First-principles data

- AgHg2GaSe3S (No. 8): PET-OMat-S (machine-learned potential) shear modulus (Hill average) 16.00 GPa, Young's modulus (Hill average) 43.04 GPa, highest zone-centre vibration of the computed cell 292.2 cm⁻¹, energy of mixing from AgHg2GaSe4 and AgHg2GaS4 in the I-42m structure 2.169 meV/atom, Poisson's ratio (Hill average) 0.345, longitudinal speed of sound in a polycrystal 3.238 km/s
- NiAu5 (No. 12): PET-OMat-S (machine-learned potential) shear modulus (Hill average) 17.28 GPa, Young's modulus (Hill average) 49.81 GPa, Poisson's ratio (Hill average) 0.441, longitudinal speed of sound in a polycrystal 3.093 km/s, transverse speed of sound in a polycrystal 1.002 km/s, elastic Debye temperature 132.6 K